Calculated properties

Q: What does optB86b-vdW give for Li(NH3)Br (P21)?
A: The calculated offset of the lowest direct gap above the band gap Eg in a free-standing single layer is 0.00 eV, the ionisation energy of a free-standing layer is 5.54 eV, the vacuum level offset ΔE_vac between the two sides of an isolated layer is 0.00 eV, the calculated bandgap difference ΔEg (isolated layer minus bulk crystal) is -0.50 eV and the 2D magnetization M2D of a freestanding layer is 0 μB per nm².

Task: estimate the r²SCAN+rVV10 result for IrSCl3 (Cm).
Answer: calculated offset of the lowest direct gap above the band gap Eg in a free-standing single layer 0.08 eV, ionisation energy of a free-standing layer 6.44 eV, vacuum level offset ΔE_vac between the two sides of an isolated layer 0.50 eV, calculated bandgap difference ΔEg (isolated layer minus bulk crystal) 0.10 eV and 2D magnetization M2D of a freestanding layer 0 μB per nm²

Q: What does r²SCAN+D4 give for Bi2Ge2Po2Te3 (P3m1)?
A: The calculated offset of the lowest direct gap above the band gap Eg in a free-standing single layer is 0.15 eV, the ionisation energy of a free-standing layer is 4.88 eV, the vacuum level offset ΔE_vac between the two sides of an isolated layer is 0.92 eV, the calculated bandgap difference ΔEg (isolated layer minus bulk crystal) is 0.25 eV and the 2D magnetization M2D of a freestanding layer is 0 μB per nm².

Task: estimate the r²SCAN+rVV10 result for NbTeCl (R3m).
Answer: calculated offset of the lowest direct gap above the band gap Eg in a free-standing single layer 0.33 eV, ionisation energy of a free-standing layer 4.71 eV, vacuum level offset ΔE_vac between the two sides of an isolated layer 0.43 eV, calculated bandgap difference ΔEg (isolated layer minus bulk crystal) 0.20 eV and 2D magnetization M2D of a freestanding layer 0 μB per nm²

Q: What does r²SCAN+rVV10 give for ZnBrCl (Pmm2)?
A: The calculated offset of the lowest direct gap above the band gap Eg in a free-standing single layer is 0.17 eV, the ionisation energy of a free-standing layer is 7.14 eV, the vacuum level offset ΔE_vac between the two sides of an isolated layer is 0.19 eV, the calculated bandgap difference ΔEg (isolated layer minus bulk crystal) is 0.53 eV and the 2D magnetization M2D of a freestanding layer is 0 μB per nm².

Q: What does r²SCAN+rVV10 give for La2CBr2 (P-3m1)?
A: The calculated offset of the lowest direct gap above the band gap Eg in a free-standing single layer is 0.00 eV, the ionisation energy of a free-standing layer is 5.57 eV, the vacuum level offset ΔE_vac between the two sides of an isolated layer is 0.00 eV, the calculated bandgap difference ΔEg (isolated layer minus bulk crystal) is 0.06 eV and the 2D magnetization M2D of a freestanding layer is 0 μB per nm².

Q: What does r²SCAN+D3 give for CuNBr (P-3m1)?
A: The calculated offset of the lowest direct gap above the band gap Eg in a free-standing single layer is 0.53 eV, the ionisation energy of a free-standing layer is 6.12 eV, the vacuum level offset ΔE_vac between the two sides of an isolated layer is 0.00 eV, the calculated bandgap difference ΔEg (isolated layer minus bulk crystal) is 0.05 eV and the 2D magnetization M2D of a freestanding layer is 0 μB per nm².

Q: What does r²SCAN+rVV10 give for Li(NH3)Cl (P21)?
A: The calculated offset of the lowest direct gap above the band gap Eg in a free-standing single layer is 0.00 eV, the vacuum level offset ΔE_vac between the two sides of an isolated layer is 0.00 eV, the calculated bandgap difference ΔEg (isolated layer minus bulk crystal) is -0.22 eV, the 2D magnetization M2D of a freestanding layer is 0 μB per nm² and the E_exfol is 19.0 meV/Å^2.

Task: estimate the r²SCAN+rVV10 result for ScOCl (Pmmn).
Answer: calculated offset of the lowest direct gap above the band gap Eg in a free-standing single layer 0.02 eV, ionisation energy of a free-standing layer 8.71 eV, vacuum level offset ΔE_vac between the two sides of an isolated layer 0.00 eV, calculated bandgap difference ΔEg (isolated layer minus bulk crystal) 0.05 eV and 2D magnetization M2D of a freestanding layer 0 μB per nm²

Task: estimate the vdW-DF-cx result for Mg(BH4)2 (P-3m1).
Answer: calculated offset of the lowest direct gap above the band gap Eg in a free-standing single layer 0.07 eV, ionisation energy of a free-standing layer 8.62 eV, vacuum level offset ΔE_vac between the two sides of an isolated layer 0.00 eV, calculated bandgap difference ΔEg (isolated layer minus bulk crystal) 0.76 eV and 2D magnetization M2D of a freestanding layer 0 μB per nm²

Q: What does vdW-DF-cx give for NbSeCl (P-3m1)?
A: The calculated offset of the lowest direct gap above the band gap Eg in a free-standing single layer is 0.33 eV, the ionisation energy of a free-standing layer is 4.87 eV, the vacuum level offset ΔE_vac between the two sides of an isolated layer is 1.16 eV, the calculated bandgap difference ΔEg (isolated layer minus bulk crystal) is 1.27 eV and the 2D magnetization M2D of a freestanding layer is 0 μB per nm².

Q: What does optB86b-vdW give for Si2O2NF (Cc)?
A: The calculated offset of the lowest direct gap above the band gap Eg in a free-standing single layer is 0.00 eV, the ionisation energy of a free-standing layer is 8.34 eV, the vacuum level offset ΔE_vac between the two sides of an isolated layer is 0.00 eV, the calculated bandgap difference ΔEg (isolated layer minus bulk crystal) is 0.23 eV and the 2D magnetization M2D of a freestanding layer is 0 μB per nm².

Q: What does r²SCAN+rVV10 give for LiCu2TaSe4 (I-42m)?
A: The calculated offset of the lowest direct gap above the band gap Eg in a free-standing single layer is 0.11 eV, the ionisation energy of a free-standing layer is 5.63 eV, the vacuum level offset ΔE_vac between the two sides of an isolated layer is 0.00 eV, the calculated bandgap difference ΔEg (isolated layer minus bulk crystal) is 0.11 eV and the 2D magnetization M2D of a freestanding layer is 0 μB per nm².

Q: What does rev-vdW-DF2 give for HgCdOCl2 (P3m1)?
A: The calculated offset of the lowest direct gap above the band gap Eg in a free-standing single layer is 0.00 eV, the ionisation energy of a free-standing layer is 7.63 eV, the vacuum level offset ΔE_vac between the two sides of an isolated layer is 0.34 eV, the calculated bandgap difference ΔEg (isolated layer minus bulk crystal) is 0.31 eV and the 2D magnetization M2D of a freestanding layer is 0 μB per nm².

Task: estimate the r²SCAN+rVV10 result for Hf(SeO3)2 (C2/m) (orbitals: Hf O Se).
Answer: calculated offset of the lowest direct gap above the band gap Eg in a free-standing single layer 0.19 eV, ionisation energy of a free-standing layer 6.67 eV, vacuum level offset ΔE_vac between the two sides of an isolated layer 0.00 eV, calculated bandgap difference ΔEg (isolated layer minus bulk crystal) 0.44 eV and 2D magnetization M2D of a freestanding layer 0 μB per nm²

Task: estimate the r²SCAN+rVV10 result for BaPbF4 (P4/nmm).
Answer: calculated offset of the lowest direct gap above the band gap Eg in a free-standing single layer 0.42 eV, ionisation energy of a free-standing layer 5.92 eV, vacuum level offset ΔE_vac between the two sides of an isolated layer 0.00 eV, calculated bandgap difference ΔEg (isolated layer minus bulk crystal) 0.62 eV and 2D magnetization M2D of a freestanding layer 0 μB per nm²